Task: estimate the r²SCAN result for a neutral Zn-on-Au antisite (next to 1 Zn) in Ba6PtAu2Zn in R3 (30-atom cell).
Answer: largest shift of a host atom 0.197 Å

Task: estimate the HSE06 result for Co4NiCu in P3m1 (remark: doubtful: the run may have ended in a false, metastable or unconverged electronic or spin state).
Answer: density of states within about 0.4 eV of the Fermi level 0.355 states/eV per atom, spin polarisation near the Fermi level -36.76 % and largest spin moment on one atom 2.159 μB